First-principles data

[r2SCAN] BaCaInZn (F-43m): states at the Fermi level per eV per atom of its element (Ba 5d) = 0.69, states at the Fermi level per eV per atom of its element (Ca 3d) = 0.48, states at the Fermi level per eV per atom of its element (Zn 3d) = 0.007, states at the Fermi level per eV per atom of its element (In 5s) = 0.030, states at the Fermi level per eV per atom of its element (In 5p) = 1.39
[r2SCAN+rVV10] Sb7Sn (Pm): states at the Fermi level per eV per atom of its element (Sn 5s) = 0.11, states at the Fermi level per eV per atom of its element (Sn 5p) = 0.28, states at the Fermi level per eV per atom of its element (Sb 5s) = 0.031, states at the Fermi level per eV per atom of its element (Sb 5p) = 0.20